Simulation summary

r2SCAN+rVV10 predicts that SF₄(ads) on TiN(111) with NH termination, one NH on every next nitrogen lattice site (molecularly adsorbed at 1.08 per nm²) (remark: an idealized termination) has a surface deformation energy of 0.04 eV, a molecular deformation energy on adsorption of 0.09 eV, an interaction energy of the deformed adsorbate and surface of -0.54 eV, a nonlocal vdW term of the adsorption energy of -0.22 eV, a ΔZPE_ads of -0.02 eV and a highest normal-mode wavenumber of the adsorbate in the harmonic approximation of 741 1/cm.

scalar-relativistic r2SCAN predicts that a neutral Mg atom interacting with a neutral Xe atom in vacuum (lowest-energy electronic solution found, interaction potential in units of the bare nucleus–nucleus Coulomb energy) (remark: not checked against measurements) has a φ(r = 1.1 Å) of 0.00997, a φ(r = 1.2 Å) of 0.00781, a φ(r = 1.3 Å) of 0.00618, a φ(r = 1.4 Å) of 0.00490, a φ(r = 1.5 Å) of 0.00386 and a φ(r = 1.6 Å) of 0.00303.